Calculated properties

With r²SCAN+rVV10, we obtain for K2PbSnCl6 (P21/c) an atomic volume of 30.2 Å³/atom.